Computed values

Formula; System; Method; Remark; Result
amorphous Ga-Zn oxide (Ga:Zn = 1:5); "Zn atom (bonded to 4 O; 3.78 Å from the defect) at interstitial H (charge +1; as a hydroxyl; nearest metals Zn at 2.3 Å, Zn at 2.4 Å, Zn at 2.4 Å, Ga at 2.6 Å and Zn at 3.1 Å)"; HSE06 on r2SCAN geometries; "such values missed their lab check; a learned potential made the glass; includes a lasting rearrangement of the glass"; quadrupole coupling C_Q of ⁶⁷Zn 21.9 MHz
amorphous In-Zn oxide (In:Zn = 1:5); "Zn atom (bonded to 4 O; 2.49 Å from the defect) at interstitial H (charge -1; as a hydroxyl; nearest metals Zn at 2.4 Å, Zn at 2.5 Å, Zn at 2.7 Å, Zn at 2.8 Å and Zn at 2.8 Å)"; LAK on r2SCAN geometries; "such values missed their lab check; a learned potential made the glass; it may ionize in a larger cell; metals trap two of the electrons, and in HSE06 such forms are almost never as stable as charge +1"; quadrupole coupling C_Q of ⁶⁷Zn -15.4 MHz
a-In–Ga–Zn–O with cation ratio In:Ga:Zn = 2:1:3; "Zn atom (bonded to 3 O; to 4 O without the defect; 1.44 Å from the defect) at an O vacancy (charge 0; the missing O was bonded to 2 In and 2 Zn; nearest metals Zn at 1.4 Å, In at 1.8 Å, Zn at 1.9 Å, In at 2.5 Å and In at 3.5 Å)"; LAK on r2SCAN geometries; "such values missed their lab check; a learned potential made the glass"; quadrupole coupling C_Q of ⁶⁷Zn -15.7 MHz
a-In-Zn-O (cation ratio In:Zn = 1:2); "Zn atom (neighbours O at 1.94, 2.02 and 2.03 Å; H at 1.64 Å; nearest metal Zn at 2.62 Å; 1.64 Å from the defect) at an O vacancy with one H 3.9 Å away (charge -1; as H on metal; the missing O was bonded to 1 In and 3 Zn; the metals nearest to the vacant site are In at 1.7 Å, Zn at 1.8 Å, In at 2.4 Å, In at 2.5 Å and Zn at 3.2 Å)"; LAK on r2SCAN geometries; "such values missed their lab check; a learned potential made the glass; it may ionize in a larger cell; metals trap two of the electrons, and in HSE06 such forms are almost never as stable as charge +1; includes a lasting rearrangement of the glass"; "quadrupole coupling C_Q of ⁶⁷Zn -17.1 MHz; field-gradient asymmetry η 0.88"
a-Ga-Zn-O (cation ratio Ga:Zn = 1:2); "Zn atom (bonded to 4 O; 3.77 Å from the defect) at an O vacancy with one H 4.0 Å away (charge -1; as H on metal; the missing O was bonded to 1 Ga and 2 Zn; the metals nearest to the vacant site are Zn at 1.4 Å, Zn at 1.7 Å, Ga at 2.1 Å, Ga at 3.1 Å and Zn at 3.2 Å)"; HSE06 on r2SCAN geometries; "such values missed their lab check; a learned potential made the glass; metals trap two of the electrons, and in HSE06 such forms are almost never as stable as charge +1"; quadrupole coupling C_Q of ⁶⁷Zn 15.4 MHz
a-In–Ga–Zn–O with cation ratio In:Ga:Zn = 1:3:6; "Zn atom (bonded to 4 O; 3.93 Å from the defect) at interstitial H (charge -1; as H on metal; nearest metals Zn at 1.6 Å, Zn at 1.7 Å, Zn at 2.8 Å, Zn at 2.8 Å and Ga at 2.9 Å)"; DFT (r2SCAN); "such values missed their lab check; a learned potential made the glass; usually not the lowest form at this charge; includes a lasting rearrangement of the glass"; "quadrupole coupling C_Q of ⁶⁷Zn 23.3 MHz; field-gradient asymmetry η 0.82"
a-In-Zn-O (cation ratio In:Zn = 2:1); "Zn atom (neighbours O at 1.97, 1.99, 2.05, 2.09 and 2.43 Å; nearest metal In at 2.91 Å; 3.1 Å from the defect) at an O vacancy (charge +2; the missing O was bonded to 2 In and 1 Zn; nearest metals Zn at 1.5 Å, In at 2.1 Å, Zn at 2.7 Å, In at 2.9 Å and Zn at 3.1 Å)"; LAK on r2SCAN geometries; "such values missed their lab check; a learned potential made the glass; the sign means little, as η is near 1"; "quadrupole coupling C_Q of ⁶⁷Zn -15.5 MHz; field-gradient asymmetry η 0.94"
a-In–Ga–Zn–O with cation ratio In:Ga:Zn = 1:2:1; "Zn atom (bonded to 4 O; 3.99 Å from the defect) at an O vacancy holding one H (charge -1; as H on metal; the missing O was bonded to 1 In, 1 Ga and 1 Zn; nearest metals Ga at 1.6 Å, Zn at 1.7 Å, In at 2.5 Å, Zn at 3.2 Å and Ga at 3.2 Å)"; LAK on r2SCAN geometries; "such values missed their lab check; a learned potential made the glass; metals trap two of the electrons, and in HSE06 such forms are almost never as stable as charge +1"; quadrupole coupling C_Q of ⁶⁷Zn -20.9 MHz
a-Ga-Zn-O (cation ratio Ga:Zn = 2:1); "Zn atom (bonded to 4 O; to 3 O without the defect; 2.97 Å from the defect) at interstitial H (charge -1; as H on metal; nearest metals Ga at 1.6 Å, Ga at 2.7 Å, Zn at 3.0 Å, Zn at 3.0 Å and Ga at 3.1 Å)"; HSE06 on r2SCAN geometries; "such values missed their lab check; a learned potential made the glass; usually not the lowest form at this charge"; quadrupole coupling C_Q of ⁶⁷Zn -7.5 MHz
amorphous InGaZnO4; "Zn atom (with a share of the trapped electrons; neighbours O at 1.94, 2.02 and 2.11 Å; nearest metal Ga at 2.58 Å; 1.56 Å from the defect) at an O vacancy with one H 2.3 Å away (charge -1; as H on metal; the missing O was bonded to 1 In and 2 Ga; the metals nearest to the vacant site are Ga at 1.5 Å, Zn at 1.6 Å, Zn at 2.3 Å, Ga at 2.5 Å and Ga at 3.0 Å)"; HSE06 on r2SCAN geometries; "such values missed their lab check; a learned potential made the glass; metals trap two of the electrons, and in HSE06 such forms are almost never as stable as charge +1"; "quadrupole coupling C_Q of ⁶⁷Zn -16.2 MHz; field-gradient asymmetry η 0.80"
a-In–Ga–Zn–O with cation ratio In:Ga:Zn = 3:1:1; "Zn atom (bonded to 4 O; 3.23 Å from the defect) at interstitial H (charge +1; as a hydroxyl; nearest metals In at 2.6 Å, In at 2.6 Å, In at 2.6 Å, Ga at 2.7 Å and In at 2.8 Å)"; DFT (r2SCAN); "such values missed their lab check; a learned potential made the glass; includes a lasting rearrangement of the glass"; "quadrupole coupling C_Q of ⁶⁷Zn 9.5 MHz; field-gradient asymmetry η 0.85"
a-In–Ga–Zn–O with cation ratio In:Ga:Zn = 3:2:1; Zn atom (bonded to 5 O at 2.00 to 2.12 Å), defect-free, melt-quenched sample 4; HSE06 on r2SCAN geometries; "such values missed their lab check; a learned potential made the glass; the sign means little, as η is near 1"; quadrupole coupling C_Q of ⁶⁷Zn 14.0 MHz
a-In–Ga–Zn–O with cation ratio In:Ga:Zn = 1:1:4; "Zn atom (bonded to 4 O; to 5 O without the defect; 2.85 Å from the defect) at interstitial H (charge -1; as a hydroxyl; nearest metals Zn at 2.5 Å, In at 2.6 Å, Zn at 2.9 Å, In at 2.9 Å and Zn at 3.4 Å)"; HSE06 on r2SCAN geometries; "such values missed their lab check; a learned potential made the glass; metals trap two of the electrons, and in HSE06 such forms are almost never as stable as charge +1; includes a lasting rearrangement of the glass"; quadrupole coupling C_Q of ⁶⁷Zn -34.0 MHz
amorphous In-Ga-Zn oxide (In:Ga:Zn = 2:1:2); "Zn atom (bonded to 4 O; 2.40 Å from the defect) at interstitial H (charge -1; as a hydroxyl; nearest metals Zn at 2.3 Å, Zn at 2.4 Å, In at 2.4 Å, Zn at 2.5 Å and Ga at 3.3 Å)"; LAK on r2SCAN geometries; "such values missed their lab check; a learned potential made the glass; it may ionize in a larger cell; metals trap two of the electrons, and in HSE06 such forms are almost never as stable as charge +1"; quadrupole coupling C_Q of ⁶⁷Zn -17.0 MHz